Computed values

Crystal  Case  Functional  Remark  Energy change per unit area [meV/Å^2]  Change in the electrostatic potential step ΔV (vacuum above minus vacuum below) [V]  Shift in mean atomic-site electrostatic potential of GaS with respect to that of the polar layer [V]
GaS monolayer on a polar CuInP2S6 monolayer  √3×√3 on 1×1 cells, rotated by 30°, the polar layer strained to fit, as the polar layer's dipole switches from away from GaS to toward it  rev-vdW-DF2  not checked against measurements  -1.51  0.903  0.491